SiO2/Si(110), O vacancy (charge 0; 3.4 Å into the amorphous SiO2 from the interface; nearest its centre are Si at 1.4 Å, Si at 1.4 Å and O at 2.4 Å) in a stack by PBEsol on HSE06 geometries (remark: atoms' shifts narrowly missed their lab check; one small model of the interface) → defect-induced O 1s core-level binding-energy shift without final-state effects, for an individual atom 3.3 Å from the defect centre 0.11 eV, defect-induced O 1s core-level binding-energy shift without final-state effects, for an individual atom 3.5 Å from the defect centre 0.01 eV, defect-induced O 1s core-level binding-energy shift without final-state effects, for an individual atom 3.6 Å from the defect centre -0.04 eV, defect-induced Si 2p core-level binding-energy shift without final-state effects, for an individual atom 3.7 Å from the defect centre -0.03 eV, defect-induced O 1s core-level binding-energy shift without final-state effects, for an individual atom 3.8 Å from the defect centre -0.05 eV, defect-induced Si 2p core-level binding-energy shift without final-state effects, for an individual atom 3.8 Å from the defect centre 0.08 eV
Ge vacancy near the interface of pseudomorphic Si on Si0.75Ge0.25(001), 7.5 angstroms inside the Si0.75Ge0.25 from interface 1, at a site with 2 Ge and 2 Si bonds by HISS (remark: one site in one model; a nearby site is lower; a lower state of another sort isn't counted; includes a wider rearrangement of the stack; the same calculation in HSE06 missed its lab check) → (-1/-2) charge transition level above the VBM of Si0.75Ge0.25 1.05 eV
AlN, Zn at the Al position paired with Zn at the Al position, charge -1, spin 1/2, about Cs symmetry, nucleus: Al with 4 N at 1.87 to 1.91 Å, 4.36 Å from the atom with the most spin, mean of 2 alike by HSE06 (remark: the isotropic part lacks core polarization) → principal ²⁷Al hyperfine coupling of smallest magnitude -3.04 MHz, principal ²⁷Al hyperfine coupling of second-largest magnitude -4.68 MHz, largest-magnitude principal value of the ²⁷Al hyperfine tensor -4.88 MHz
interstitial H in amorphous In-Sn-Zn oxide (In:Sn:Zn = 4:1:1), mean over sites by DD-PBE0 (remark: a learned potential made the glass; not checked against measurements; only 5 of 18 sites gave a value; in r2SCAN it would probably ionise first at some sites; a larger cell would probably lower r2SCAN's barrier at most sites) → lowest activation energy for one-step transfer of H from metal to oxygen forming OH, charge -1 0.85 eV
clean Al(100), one impact of a neutral 25 eV Ar atom, incidence ⊥ surface, two top-layer Al atoms 1.06 and 1.96 Å off the incident axis, slab T = 0 K, depth from the top host atom (+ below, − above) by r²SCAN molecular dynamics (remark: one trajectory, not a mean) → substrate kinetic energy Ek at 1.2 fs 0.00 eV, substrate kinetic energy Ek at 7.1 fs 0.00 eV, substrate kinetic energy Ek at 13 fs 0.00 eV, substrate kinetic energy Ek at 19.1 fs 0.07 eV, substrate kinetic energy Ek at 25.8 fs 1.52 eV, substrate kinetic energy Ek at 27.3 fs 2.67 eV
aqueous-phase [Zr(C4H3O6)(OH)2(H2O)2]−, pentagonal bipyramidal, singlet, ligand bound by 1 alcohol O, 1 alcohol OH and 1 carboxyl O, protonated at coordinated alcohol O; ligand, in any protonation state: L-tartrate by B3LYP-D4/C-PCM with 12 explicit outer waters → number of solute–outer water hydrogen bonds with the solute as acceptor 9
(111)-oriented β-PbF2 surface, reaction Pb* + F* + HCl(g) → PbCl* + HF(g) at a top Pb atom (originally bonded to 7 F), surface area of 1.35 nm² per cell by ωB97M-V//r²SCAN+rVV10 (remark: not checked against measurements; may include a rearrangement of the surface) → reaction energy for uptake of the ligand -0.42 eV
a Si vacancy near the interface of Al2O3 on 4H-SiC(0001), 5.9 Å into the 4H-SiC from interface 1, the Si face, (0001), of 4H-SiC against Al2O3, at a site bonded to 4 C by HISS (remark: one site in one model; the same calculation in HSE06 missed its lab check) → effective correlation energy U_eff at charge state -2 0.31 eV, effective correlation energy U_eff at charge state -3 0.50 eV
the reaction MoOCl3* → MoCl3* + O* on Mo(110) precovered with 10.7 O per nm², 1.12 nm² cell by r²SCAN+rVV10//rev-vdW-DF2 (remark: the same calculation in rev-vdW-DF2 missed its lab check on clean surfaces' barriers; the layer rearranges into a higher form than its reference, and a lower one may exist; an adsorbed state may be short-lived; it may split as it lands; a ligand has nearly left the adsorbed molecule; the layer has a lower arrangement that the search missed; the barrier may be far too high, as the path may not begin at the reactant's lowest pose; only an estimate, as no saddle converged) → forward activation barrier from the adsorbed reactant 1.81 eV
H3O⁺-mediated hydrolytic cleavage of the Si-O linkage in SiH(CH3)2-OSiH3, a cluster model for a silylated oxide or low-k dielectric film, in water, 1 M etchant, 3 more waters treated explicitly, associative channel by ωB97M-V/SMD//B3LYP-D4 (remark: this method missed its lab check; in ωB97M-V/SMD it lies below a neighboring minimum, so is no barrier from that side; probably too high, as the hydronium must stay beside the bond) → free energy of activation from the separated reactants to the first transition state at 25 °C (Si–O bond formation with 2 hydrogen transfers) 81.9 kJ mol⁻¹, G_rel(TS2) at 25 °C (Si–O bond rupture, isolated reactants = 0) 67.9 kJ mol⁻¹
outward migration of atomic nitrogen at the aluminum-terminated (100) surface of RuAl, most weakly bound atom of a 5.6 atoms/nm² N adlayer (4 per cell), the rest remaining adsorbed, from its most stable site at a depth of 2.15–4.3 Å to its most stable subsurface site within 2.15 Å of the surface by BEEF-vdW + harmonic transition-state theory on rescaled rev-vdW-DF2 geometries and vibrations (remark: not checked against measurements) → decadic logarithm of the 200 °C rate coefficient in s⁻¹ -5.2, decadic logarithm of the 300 °C rate coefficient in s⁻¹ -2.0, decadic logarithm of the 400 °C rate coefficient in s⁻¹ 0.2
clean Ir(111), band of the antisymmetric deformation of CH3 bonded to Ir (2 modes per cell) at the reacting site before the step Me* → CH2* + H* (earlier: Me is adsorbed alone), in-plane cell area of 1.0 nm² by PBEsol (remark: not checked against measurements) → per-cell infrared absorption intensity for light polarized normal to the surface 0.0 km/mol
amorphous LaAlO3, one Ar atom, at one cell's lowest site, centred 1.93 Å from the nearest atom of the undisturbed glass, closest contact Ar to O 2.83 Å by rev-vdW-DF2 on r²SCAN+rVV10 geometries (remark: not checked against measurements; a learned potential made the glass; bonds of the glass change) → insertion energy (from the gas phase, negative when bound) 1.01 eV
a 6-atom Co cluster on bare wurtzite ZnO(10-10), lowest form found, unreacted with the surface by rev-vdW-DF2 (remark: the same calculation in r2SCAN+rVV10 missed its lab check; a larger cell may hold a lower, longer shape; rests on an intact structure that is metastable against reacting with the surface; the flat form isn't level) → island binding energy per atom with respect to well-separated adatoms (> 0 if bound) 0.97 eV, dissociation energy for loss of one atom as an isolated adatom 1.26 eV, E_form per atom (vs. bulk metal) 1.61 eV, energy released per atom on forming the adsorbed cluster from free gas-phase atoms (positive if exothermic) 3.56 eV, binding energy relative to separate adsorbed clusters of 4 and 2 atoms (positive if bound) 1.64 eV, binding energy relative to separate adsorbed clusters of 3 and 3 atoms (positive if bound) 1.40 eV
Ni on W sites at the (211) twin boundary in C11b WSi2, lowest-energy site, one solute atom per 0.85 nm² by r²SCAN → shortest Ni-Si distance from the solute 2.37 Å, shortest Ni-W distance from the solute 2.99 Å, Bader charge on the Ni solute atom -0.28 e, Voronoi volume of the Ni solute 13.8 Å3
fluorinated bixbyite Y2O3(111), with 3.1 F per nm², reaction YH2* + F* + SiH4(g) → YH3* + SiH3F(g) at a top Y atom (originally bonded to 3 O and 3 F), 1.94 nm² cell by rev-vdW-DF2//r²SCAN+rVV10 (remark: not checked against measurements) → reaction energy for uptake of the ligand 1.27 eV
insertion reaction RhH(CO)4 + SiCl2 → Rh(SiHCl2)(CO)4 in the gas phase by transition-state theory with Eckart tunneling on ωB97M-V//ωB97X-D3(BJ) (remark: this method missed its lab check on rates; may be far slower at low pressure) → log10(k∞/cm³ molecule⁻¹ s⁻¹) at 100 °C -24.9, log10(k∞/cm³ molecule⁻¹ s⁻¹) at 200 °C -22.8, log10(k∞/cm³ molecule⁻¹ s⁻¹) at 300 °C -21.4, log10(k∞/cm³ molecule⁻¹ s⁻¹) at 400 °C -20.4
short-circuited CoSi2(001)/Hf0.5Zr0.5O2(001)/CoSi2(001) capacitor with a ferroelectric Pca2_1 film and Si-terminated electrodes, ordered-alloy film of 8 cation layers, fluorite-structure CoSi2 strained to the film lattice, monodomain with sharp interfaces, polarization relative to the cubic fluorite phase by PBEsol with a finer k-mesh on r²SCAN+rVV10 geometries (remark: the same calculation in r2SCAN+rVV10 missed its lab check; the electrode is strained by up to 5.1%; includes any change in the interface's bonding) → switching-induced shift of the electron injection barrier (P away from minus toward the electrode) 0.01 eV
oxidative attack of H2SO5 on the Si–Ge bond of the Si(OH)3–GeH3 cluster model of SiGe in water, 3 additional explicit water molecules, 1 M preassociated etchant, stepwise oxidation by PBE0-D3(BJ)/SMD//B3LYP-D4 (remark: this method missed its lab check; the change with temperature is unreliable; ωB97M-V's barriers for Ge and SiGe are far above those from measured etch rates) → log10(k_Eyring/s⁻¹) per bond at 80 °C with 1 mol/L pre-associated etchant 1.0, log10(k_Eyring/s⁻¹) per bond at 130 °C with 1 mol/L pre-associated etchant 1.2
interstitial H in amorphous In-Ga-Zn oxide (In:Ga:Zn = 3:2:1), 174-atom sample no. 5 by HSE06 (relaxed in HSE06) + transition-state theory with r²SCAN prefactors (remark: a learned potential made the glass; the activation energy is too high, to judge by measurements) → defect diffusivity at 100 °C in charge state +1, as log10(D in cm²/s) -14.2, defect diffusivity at 200 °C in charge state +1, as log10(D in cm²/s) -11.7
TiSi2 in Fddd, Y on Si's site by r²SCAN → Y Bader charge 1.20 e, Y magnetic moment 0 μ_B, relaxation volume 16.9 Å3, minimum Y-Ti distance 2.72 Å, minimum Y-Si distance 2.76 Å
bare tetragonal SrTiO3(001), TiO2-ended, ordered monolayer of the sulfonic acid C12H26O3S (R-SO3H → RSO3* + H*, R = dodecyl, H* on a surface anion), 2.2 molecules/nm², 2 per cell by r²SCAN+rVV10 on rev-vdW-DF2 geometries (remark: not checked against measurements) → monolayer formation energy per molecule from the uncoated substrate and the vapor (negative values favorable) -3.80 eV
product adduct of the vapor-phase abstraction step RhH(CO)4 + O → Rh(CO)4 + OH, spin triplet by PBE0-D3(BJ)//ωB97X-D3(BJ) (remark: not checked against measurements) → relative enthalpy at 298 K (vs. separated reactants) -219.3 kJ mol⁻¹
amorphous In-Zn-O with In:Zn = 1:5, In atom (bonded to 6 O at 2.09 to 2.44 Å), defect-free quenched configuration #6 by r²SCAN with semicore states (remark: such values missed their lab check, which had only other elements; a learned potential made the glass) → QCC C_Q for In-115 158 MHz